Simulation summary

Calculations on the point defect Bi$_\text{Cd}$ in Cd1 O5 Zn4 (space group I$\bar{4}$m2, No. 119) (sublattice concentration 1/5) with r2SCAN yield an a-axis length of 3.298 Å, a c of 23.45 Å, a mean dopant-site bond length (CN = 4) of 2.238 Å and a lattice volume change on a per-atom basis of 1.351 %. With r2SCAN, we obtain for Ba1 Ca4 Sr4 (space group I4/mmm, No. 139) an a-axis length of 12.51 Å and a c of 5.895 Å.